Computed values

[ωB97M-V/SMD//B3LYP-D4] the aqueous cleavage of the Si-Sn bond of SiH2(OH)-SnH3 (a cluster model of SiGeSn) by HF, 3 further explicit waters, etchant at 1 mol/L, associative path (remark: this method missed its lab check): ΔGRC relative to isolated reactants (T = 25 °C) = 23.0 kJ mol⁻¹, G(first intermediate, adduct) − G(separated reactants) at 25 °C = 55.9 kJ mol⁻¹, ΔG of the second intermediate vs. separated reactants (adduct, 25 °C) = 8.0 kJ mol⁻¹, free energy of the third transition state (Si-Sn bond breaking with hydrogen transfer) with respect to the isolated reactants at 25 °C = 41.3 kJ mol⁻¹, free-energy change for forming the third intermediate (cleaved bond, new group at the reaction centre) from the separated reactants at 25 °C = 19.7 kJ mol⁻¹, ΔG_TS4 relative to the sum of the isolated reactants (H transfer, T = 25 °C) = 23.7 kJ mol⁻¹
[ωB97M-V/SMD//B3LYP-D4] the aqueous cleavage of the Ge-H bond of GeH(SiH3)F-H (a cluster model of SiGe) by OH⁻, 3 further explicit waters, etchant at 1 mol/L, associative path (remark: this method missed its lab check): ΔGRC relative to isolated reactants (T = 25 °C) = 31.3 kJ mol⁻¹, G(first intermediate, adduct) − G(separated reactants) at 25 °C = -9.9 kJ mol⁻¹, Gibbs energy of the 2nd intermediate with respect to the infinitely separated reactants at 25 °C (bond ruptured, new group attached to the centre) = 88.8 kJ mol⁻¹, Gibbs energy ΔG of the post-reactive complex relative to the reactants at infinite separation (25 °C) = -24.8 kJ mol⁻¹
[r2SCAN-D4/SMD//B3LYP-D4] water-induced Ga–As bond scission in aqueous Ga(OH)2(H2O)-AsH2 (a molecular model of GaAs), no further explicit waters, etchant at 1 mol/L, hydrolysis (remark: this method missed its lab check; includes the metal's uptake of water; the metal may hold too few waters): ΔGRC relative to isolated reactants (T = 25 °C) = 0.8 kJ mol⁻¹, Gibbs energy of the first transition state relative to the separated reactants (2 H transfers, 25 °C) = 76.3 kJ/mol, ΔG(intermediate) vs. separated reactants (bond intact, no new ligand on the metal except H2O, 25 °C) = 22.4 kJ mol⁻¹, Gibbs energy ΔG of the post-reactive complex relative to the reactants at infinite separation (25 °C) = 16.8 kJ mol⁻¹
[LC-ωPBE-D3(BJ)/SMD//B3LYP-D4] aqueous cleavage of the Si-N bond of Si(OPO(OH)2)(OH)2-NHSiH3 (a cluster model of nitride in phosphoric acid) by HF with H3O⁺, 3 extra explicit H2O, [preassociated etchant] = 1 M, associative mechanism (remark: this method missed its lab check): ΔGRC relative to isolated reactants (T = 25 °C) = 0.3 kJ mol⁻¹, Gibbs energy of activation for TS1 measured from the separated reactants (Si-F formation and H transfer, 25 °C) = 7.2 kJ mol⁻¹, Gibbs energy of the addition intermediate at 25 °C measured from the isolated reactants = -43.1 kJ mol⁻¹, Gibbs free energy of TS2 (Si–N bond cleavage) relative to the separated reactants at 25 °C = -21.4 kJ mol⁻¹, Gibbs energy ΔG of the post-reactive complex relative to the reactants at infinite separation (25 °C) = -86.1 kJ mol⁻¹
[r2SCAN-D4/SMD//B3LYP-D4] the aqueous oxidation of the Ge-H bond of GeF3-H by peracetic acid, 3 further explicit waters, etchant at 1 mol/L, multistep oxidation (remark: this method missed its lab check): ΔGRC relative to isolated reactants (T = 25 °C) = 33.3 kJ mol⁻¹, G(first intermediate, adduct) − G(separated reactants) at 25 °C = -3.6 kJ mol⁻¹, free energy of the second transition state (formation of the Ge–O bond) relative to the isolated reactants at 25 °C = 16.8 kJ mol⁻¹, ΔG of the second intermediate vs. separated reactants (adduct, 25 °C) = 2.7 kJ mol⁻¹, Gibbs energy of the third transition state relative to the separated reactants (Ge-O forms, H-O forms, Ge-H breaks, O-O breaks and 2 H transfers, 25 °C) = 47.9 kJ/mol, Gibbs energy ΔG of the post-reactive complex relative to the reactants at infinite separation (25 °C) = -396.6 kJ mol⁻¹
[ωB97M-V/C-PCM//B3LYP-D4] cleavage of the Ge–Ge bond in GeH2F-GeH3 (Ge cluster model) by F⁻ in aqueous solution, direct mechanism with no adduct intermediate, 3 additional explicit waters, etchant concentration 1 mol/L (remark: this method missed its lab check): ΔGRC relative to isolated reactants (T = 25 °C) = 48.1 kJ mol⁻¹, Gibbs energy of the first transition state relative to the separated reactants (Ge-F forms, Ge-O forms and Ge-Ge breaks, 25 °C) = 109.1 kJ/mol, free energy at 25 °C of the bond-cleaved intermediate with a new group on the centre, relative to the isolated reactants = 101.7 kJ mol⁻¹, relative free energy of the second transition structure (H transfer) at 25 °C, with the sum of the isolated reactants set to zero = 112.7 kJ mol⁻¹, Gibbs energy ΔG of the post-reactive complex relative to the reactants at infinite separation (25 °C) = 0.8 kJ mol⁻¹
[PBE0-D3(BJ)/SMD//B3LYP-D4] the aqueous cleavage of the Sb-O bond of Sb(OH)2-OSb(OH)2 (a cluster model of the native oxide of a III-V compound of Sb) by F⁻, 3 further explicit waters, etchant at 1 mol/L, associative path (remark: this method missed its lab check): ΔGRC relative to isolated reactants (T = 25 °C) = 24.8 kJ mol⁻¹, Gibbs energy of activation Δ‡G for TS1 measured from the isolated reactants (formation of the Sb-F bond, 25 °C) = 27.8 kJ mol⁻¹, G(first intermediate, adduct) − G(separated reactants) at 25 °C = 20.3 kJ mol⁻¹, Gibbs energy ΔG at 25 °C of transition state 2 (2 hydrogen transfers) referenced to infinitely separated reactants = 55.6 kJ mol⁻¹, ΔG of the second intermediate vs. separated reactants (adduct, 25 °C) = 53.1 kJ mol⁻¹, ΔG(separated reactants → H-transfer TS3) at 25 °C = 54.4 kJ mol⁻¹
[LC-ωPBE-D3(BJ)/SMD//B3LYP-D4] H3PO4-mediated Si–N bond cleavage in the Si(NH2)2F-NHSiH3 cluster model of SiN_x in water, 1 further explicit water, etchant at 1 mol/L, associative path (remark: this method missed its lab check): ΔGRC relative to isolated reactants (T = 25 °C) = -0.2 kJ mol⁻¹, Gibbs energy of activation Δ‡G for TS1 measured from the isolated reactants (formation of the Si-O bond, 25 °C) = 7.8 kJ mol⁻¹, G(first intermediate, adduct) − G(separated reactants) at 25 °C = -45.6 kJ mol⁻¹, Gibbs energy ΔG at 25 °C of transition state 2 (2 hydrogen transfers) referenced to infinitely separated reactants = -32.0 kJ mol⁻¹, ΔG of the second intermediate vs. separated reactants (adduct, 25 °C) = -76.9 kJ mol⁻¹, G_rel of the 3rd TS (Si-O bond-forming step, T = 25 °C, zero at separated reactants) = -47.7 kJ mol⁻¹
[LC-ωPBE-D3(BJ)/SMD//B3LYP-D4] aqueous cleavage of the Zn-O bond of Zn(OH)(H2O)2-OIn(OH)2(H2O) (a cluster model of an oxide of In, Ga, Zn or Sn, such as IGZO or ITO) by water, hydrolysis in pure H₂O, 3 explicit waters in addition to the reactants (remark: this method missed its lab check; includes the metal's uptake of water; the metal may hold too few waters; forms with a further bridge, which can be much lower, were left out): ΔGRC relative to isolated reactants (T = 25 °C) = -4.6 kJ mol⁻¹, ΔG(separated reactants → TS) at 25 °C for Zn–O rupture = 33.6 kJ mol⁻¹, Gibbs energy ΔG of the post-reactive complex relative to the reactants at infinite separation (25 °C) = 8.3 kJ mol⁻¹
[LC-ωPBE-D3(BJ)/SMD//B3LYP-D4] neutral aqueous hydrolysis of SiHF2-H at the Si–H bond, microsolvated by 3 additional waters, in pure water, associative channel (remark: this method missed its lab check): ΔGRC relative to isolated reactants (T = 25 °C) = 25.2 kJ mol⁻¹, Gibbs energy of activation for TS1 measured from the separated reactants (Si-O formation and H transfer, 25 °C) = 50.2 kJ mol⁻¹, ΔG(separated reactants → TS2) for Si–H bond cleavage with transfer of H at 25 °C = 65.7 kJ mol⁻¹, Gibbs energy ΔG of the post-reactive complex relative to the reactants at infinite separation (25 °C) = -78.5 kJ mol⁻¹
[ωB97M-V/C-PCM//B3LYP-D4] Hf–O bond rupture upon HF2⁻ attack on the Hf-silicate model compound HfF3-OSi(OH)3 in aqueous media, 3 added explicit waters, c(etchant) = 1 mol/L, via initial addition of the new group to the metal (remark: this method missed its lab check; includes the metal's uptake of water; the metal may hold too few waters; forms with a further bridge, which can be much lower, were left out): ΔGRC relative to isolated reactants (T = 25 °C) = -145.0 kJ mol⁻¹, Gibbs energy of activation Δ‡G for TS1 measured from the isolated reactants (formation of the Hf-F bond, 25 °C) = -108.2 kJ mol⁻¹, G(first intermediate) − G(separated reactants) at 25 °C (intermediate with the bond intact and a new non-water group on the metal) = -164.7 kJ mol⁻¹, relative free energy of the second transition structure (H transfer) at 25 °C, with the sum of the isolated reactants set to zero = -146.1 kJ mol⁻¹, relative Gibbs energy ΔG of INT2 (bond uncleaved, incoming non-water group bound to the metal, 25 °C, separated reactants as zero) = -146.5 kJ mol⁻¹, free energy of the third transition state (Hf-O bond breaking) with respect to the isolated reactants at 25 °C = -117.4 kJ mol⁻¹
[ωB97M-V/SMD//B3LYP-D4] wet chemical oxidation of the In-P bond in InP (cluster model InCl2(H2O)-PH2) by aqueous Br2, explicit solvation by 3 extra waters, 1 molar etchant, oxidation in more than one elementary step (remark: this method missed its lab check; includes the metal's uptake of water; the metal may hold too few waters): ΔGRC relative to isolated reactants (T = 25 °C) = 17.0 kJ mol⁻¹, Gibbs energy of the intermediate relative to the separated reactants (with the bond whole and no new group other than water on the metal after the oxidant has split, 25 °C) = -161.2 kJ/mol, Gibbs energy ΔG of the post-reactive complex relative to the reactants at infinite separation (25 °C) = -226.8 kJ mol⁻¹
[DLPNO-CCSD(T)/CBS//B3LYP-D4 plus ωB97M-V/SMD solvation] aqueous-phase B–N bond scission by HF + H3O⁺ in the SiBN model cluster B(OH)2-NHSiH3, 3 extra explicit H2O, [preassociated etchant] = 1 M, associative mechanism (remark: this method missed its lab check): ΔGRC relative to isolated reactants (T = 25 °C) = 25.7 kJ mol⁻¹, Gibbs energy of activation for TS1 measured from the separated reactants (B-F formation and H transfer, 25 °C) = 38.2 kJ mol⁻¹, Gibbs energy of the addition intermediate at 25 °C measured from the isolated reactants = -17.2 kJ mol⁻¹, Gibbs free energy of TS2 (B–N bond cleavage) relative to the separated reactants at 25 °C = 10.2 kJ mol⁻¹, Gibbs energy ΔG of the post-reactive complex relative to the reactants at infinite separation (25 °C) = -41.2 kJ mol⁻¹
[ωB97M-V/C-PCM//B3LYP-D4] aqueous cleavage of the Si-O bond of SiF3-OH by OH⁻, explicit solvation by 3 further H2O, 1 mol dm⁻³ etchant, by an associative mechanism (remark: this method missed its lab check): ΔGRC relative to isolated reactants (T = 25 °C) = -52.9 kJ mol⁻¹, first transition-state Gibbs energy referenced to infinitely separated reactants (silicon–oxygen bond formation and 2 hydrogen transfers, 25 °C) = -8.9 kJ mol⁻¹, G(first intermediate, adduct) − G(separated reactants) at 25 °C = -81.6 kJ mol⁻¹, free energy of the second transition state (formation of the Si–O bond) relative to the isolated reactants at 25 °C = -46.2 kJ mol⁻¹, ΔG of the second intermediate vs. separated reactants (adduct, 25 °C) = -48.5 kJ mol⁻¹, Gibbs free energy of TS3 (2 H transfers) relative to the separated reactants at 25 °C = -8.6 kJ mol⁻¹
[r2SCAN-D4/SMD//B3LYP-D4] aqueous cleavage of the Si-O bond of Si(CH=CH2)(OH)2-OSiH3 (a cluster model of a low-k film or a silane's monolayer) by HF with H3O⁺, 3 extra explicit H2O, [preassociated etchant] = 1 M, associative mechanism (remark: this method missed its lab check): ΔGRC relative to isolated reactants (T = 25 °C) = 17.5 kJ mol⁻¹, Gibbs energy of activation for TS1 measured from the separated reactants (Si-F formation and H transfer, 25 °C) = 60.8 kJ mol⁻¹, G(first intermediate, adduct) − G(separated reactants) at 25 °C = 43.0 kJ mol⁻¹, relative free energy of the second transition structure (H transfer) at 25 °C, with the sum of the isolated reactants set to zero = 44.1 kJ mol⁻¹, ΔG of the second intermediate vs. separated reactants (adduct, 25 °C) = 41.4 kJ mol⁻¹, Gibbs energy ΔG of the post-reactive complex relative to the reactants at infinite separation (25 °C) = 10.7 kJ mol⁻¹
[ωB97M-V/C-PCM//B3LYP-D4] aqueous cleavage of the Ga-O bond of [Ga(OH)3-OSi(OH)3]⁻ (a cluster model of a silicate of Ga) by H2O2 (keeping its O-O bond), 3 added explicit waters, c(etchant) = 1 mol/L, via initial addition of the new group to the metal (remark: this method missed its lab check; includes the metal's uptake of water; the metal may hold too few waters; forms with a further bridge, which can be much lower, were left out): ΔGRC relative to isolated reactants (T = 25 °C) = -10.3 kJ mol⁻¹, Gibbs energy of activation for TS1 measured from the separated reactants (Ga-O formation and H transfer, 25 °C) = 56.4 kJ mol⁻¹, G(first intermediate) − G(separated reactants) at 25 °C (intermediate with the bond intact and a new non-water group on the metal) = -5.0 kJ mol⁻¹, Gibbs energy ΔG at 25 °C of transition state 2 (2 hydrogen transfers) referenced to infinitely separated reactants = 58.8 kJ mol⁻¹, relative Gibbs energy ΔG of INT2 (bond uncleaved, incoming non-water group bound to the metal, 25 °C, separated reactants as zero) = 29.3 kJ mol⁻¹, free energy of the third transition state (Ga-O bond breaking) with respect to the isolated reactants at 25 °C = 32.2 kJ mol⁻¹
[ωB97M-V/SMD//B3LYP-D4] Si–N bond-breaking reaction of Si(NHSiH3)3-NH2 (a cluster representing silicon nitride) with HF and HCl in water, 3 extra explicit H2O, [preassociated etchant] = 1 M, associative mechanism (remark: this method missed its lab check): ΔGRC relative to isolated reactants (T = 25 °C) = -33.8 kJ mol⁻¹, Gibbs energy of activation for TS1 measured from the separated reactants (Si-F formation and H transfer, 25 °C) = -15.5 kJ mol⁻¹, G(first intermediate, adduct) − G(separated reactants) at 25 °C = -58.1 kJ mol⁻¹, ΔG of the second intermediate vs. separated reactants (adduct, 25 °C) = -82.0 kJ mol⁻¹, free energy of the third transition state (Si-N bond breaking) with respect to the isolated reactants at 25 °C = -45.6 kJ mol⁻¹, Gibbs energy ΔG of the post-reactive complex relative to the reactants at infinite separation (25 °C) = -116.7 kJ mol⁻¹
[ωB97M-V/SMD//B3LYP-D4] aqueous oxidation of the Si-Si bond of Si(SiH3)(OH)2-SiH3 (a cluster model of silicon) by H2O2 with H3O⁺, 3 extra explicit H2O, preassociated etchant at 1 mol/L, multistep oxidation (remark: this method missed its lab check): ΔGRC relative to isolated reactants (T = 25 °C) = 8.1 kJ mol⁻¹, Gibbs energy of the addition intermediate at 25 °C measured from the isolated reactants = 51.4 kJ mol⁻¹, ΔG‡ of TS2 measured from the separated reactants at 25 °C (Si–O formation with Si–Si and O–O scission and 3 H transfers) = 90.6 kJ mol⁻¹, Gibbs energy ΔG of the post-reactive complex relative to the reactants at infinite separation (25 °C) = -539.1 kJ mol⁻¹
[r2SCAN-D4/SMD//B3LYP-D4] hydrolytic Si–N scission mediated by aqueous NH3 in a Si(NHSiH3)2F-NHSiH3 cluster representing silicon nitride, explicit solvation by 3 further H2O, 1 mol dm⁻³ etchant, by an associative mechanism (remark: this method missed its lab check): ΔGRC relative to isolated reactants (T = 25 °C) = 24.2 kJ mol⁻¹, Gibbs energy of activation for TS1 measured from the separated reactants (Si-O formation and H transfer, 25 °C) = 44.7 kJ mol⁻¹, G(first intermediate, adduct) − G(separated reactants) at 25 °C = 10.5 kJ mol⁻¹, relative free energy of the second transition structure (H transfer) at 25 °C, with the sum of the isolated reactants set to zero = 22.6 kJ mol⁻¹, ΔG of the second intermediate vs. separated reactants (adduct, 25 °C) = 9.2 kJ mol⁻¹, free energy of the third transition state (Si-N bond breaking) with respect to the isolated reactants at 25 °C = 7.9 kJ mol⁻¹
[LC-ωPBE-D3(BJ)/SMD//B3LYP-D4] the aqueous cleavage of the Ti-O bond of Ti(OH)3-OTi(OH)3 (a cluster model of TiO2) by H2PO4⁻, 3 further explicit waters, etchant at 1 mol/L, a path on which the metal first binds the new group (remark: this method missed its lab check; includes the metal's uptake of water; the metal may hold too few waters; forms with a further bridge, which can be much lower, were left out): ΔGRC relative to isolated reactants (T = 25 °C) = -7.3 kJ mol⁻¹, Gibbs energy of activation Δ‡G for TS1 measured from the isolated reactants (formation of the Ti-O bond, 25 °C) = -2.3 kJ mol⁻¹, G(first intermediate) − G(separated reactants) at 25 °C (intermediate with the bond intact and a new non-water group on the metal) = -29.1 kJ mol⁻¹, free energy of the second transition state (formation of the Ti–O bond) relative to the isolated reactants at 25 °C = -19.0 kJ mol⁻¹, relative Gibbs energy ΔG of INT2 (bond uncleaved, incoming non-water group bound to the metal, 25 °C, separated reactants as zero) = -44.7 kJ mol⁻¹, Gibbs free energy of TS3 (2 H transfers) relative to the separated reactants at 25 °C = 11.5 kJ mol⁻¹
[LC-ωPBE-D3(BJ)/SMD//B3LYP-D4] aqueous Si–N cleavage in a silicon nitride cluster model (ring SiF2NH(SiH2NH)2, site SiF2-NH, etching species OH⁻), explicit solvation by 3 further H2O, 1 mol dm⁻³ etchant, by an associative mechanism (remark: this method missed its lab check): ΔGRC relative to isolated reactants (T = 25 °C) = 34.1 kJ mol⁻¹, Gibbs energy of activation Δ‡G for TS1 measured from the isolated reactants (formation of the Si-O bond, 25 °C) = 62.1 kJ mol⁻¹, G(first intermediate, adduct) − G(separated reactants) at 25 °C = -23.0 kJ mol⁻¹, relative free energy of the second transition structure (H transfer) at 25 °C, with the sum of the isolated reactants set to zero = 13.8 kJ mol⁻¹, ΔG of the second intermediate vs. separated reactants (adduct, 25 °C) = 9.2 kJ mol⁻¹, Gibbs energy ΔG of the post-reactive complex relative to the reactants at infinite separation (25 °C) = -71.0 kJ mol⁻¹
[LC-ωPBE-D3(BJ)/SMD//B3LYP-D4] water-induced Ga–O bond scission in aqueous GaF2(H2O)-OGa(OH)2(H2O) (a molecular model of Ga2O3), hydrolysis in pure H₂O, 3 explicit waters in addition to the reactants (remark: this method missed its lab check; includes the metal's uptake of water; the metal may hold too few waters; forms with a further bridge, which can be much lower, were left out): ΔGRC relative to isolated reactants (T = 25 °C) = -19.2 kJ mol⁻¹, ΔG(separated reactants → TS) at 25 °C for Ga–O rupture = 17.5 kJ mol⁻¹, Gibbs energy ΔG of the post-reactive complex relative to the reactants at infinite separation (25 °C) = -4.6 kJ mol⁻¹
[ωB97M-V/SMD//B3LYP-D4] Si–C bond scission in SiF3-CH3, a molecular model of low-k organosilicate glass, via acidic hydrolysis with H3O⁺ in water, explicit solvation by 3 further H2O, 1 mol dm⁻³ etchant, by an associative mechanism (remark: this method missed its lab check; probably too high, as the hydronium must stay beside the bond): ΔGRC relative to isolated reactants (T = 25 °C) = 38.6 kJ mol⁻¹, Gibbs energy of activation for TS1 measured from the separated reactants (Si-O formation and H transfer, 25 °C) = 104.0 kJ mol⁻¹, G(first intermediate, adduct) − G(separated reactants) at 25 °C = 81.7 kJ mol⁻¹, ΔG(TS2, Si–O formation + H transfer) vs. separated reactants at 25 °C = 123.4 kJ mol⁻¹, ΔG of the second intermediate vs. separated reactants (adduct, 25 °C) = 97.1 kJ mol⁻¹, free energy of adduct intermediate IM3 with respect to the isolated reactants at 25 °C = 62.9 kJ mol⁻¹
[DLPNO-CCSD(T)/CBS//B3LYP-D4 plus ωB97M-V/SMD solvation] Si-H oxidation of SiH2F-H by CH3COOOH(aq), explicit solvation by 3 extra waters, 1 molar etchant, oxidation in more than one elementary step (remark: this method missed its lab check): ΔGRC relative to isolated reactants (T = 25 °C) = 25.3 kJ mol⁻¹, Gibbs energy of activation for TS1 measured from the separated reactants (Si-O formation and H transfer, 25 °C) = 46.2 kJ mol⁻¹, Gibbs energy of the addition intermediate at 25 °C measured from the isolated reactants = 47.0 kJ mol⁻¹, Gibbs free energy change from the separate reactants to transition state 2 (O–H bond formation, Si–H and O–O bond rupture, H transfer) at 25 °C = 90.4 kJ mol⁻¹, Gibbs energy ΔG of the post-reactive complex relative to the reactants at infinite separation (25 °C) = -433.9 kJ mol⁻¹